Calculated properties

1. adsorbate-free Ru(0001) against non-crystalline Si₃N₄ with 4.3 NH₂ and 4.3 NH per square nanometre, initial uptake of tricarbonyl(2,3-dimethylbutadiene)ruthenium after the inhibitor aniline (100 Pa; a layer with a one-molecule gap in each cell wherever it stays), precursor at 10 Pa: transition-state theory on optB88-vdW//r2SCAN+rVV10 (no better than guessing on published processes) (remark: r2SCAN+rVV10 missed its lab check on sticking probabilities; first steps on ideal surfaces, not a film's selectivity; one patch of a glass that a learned potential made; the slab has a lower form; this approach missed its lab check on selectivity; uptake on Ru(0001) may be too high) log10 of the uptake rate on Ru(0001) over that on Si3N4 (150 °C) 14.2, log10 of the uptake rate on Ru(0001) over that on Si3N4 (250 °C) 12.3, log10 of the uptake rate on Ru(0001) over that on Si3N4 (350 °C) 11.0